Calculated properties

DFT-r2SCAN run on tetragonal Mn2B in I4/mcm, (211) surface (remark: on (211), next to Mn, at a higher saddle than the lowest, with the bond at 1.34 Å) finished: E_TS for H2O dissociation in r2SCAN = -0.113 eV
DFT-r2SCAN run on (001)-oriented ordered Hf2.5Zr1.5N surface in C2/m (remark: on the HfZr side of (001), next to Hf, at a higher saddle than the lowest, with the bond at 1.06 Å) finished: E_TS for H2O dissociation in r2SCAN = -0.83 eV
DFT-r2SCAN run on (010)-oriented Sc7As2Te2 surface in Imm2 (remark: on the Sc side of (010), next to Sc, at a higher saddle than the lowest, with the bond at 1.22 Å) finished: E_TS for H2O dissociation in r2SCAN = -0.951 eV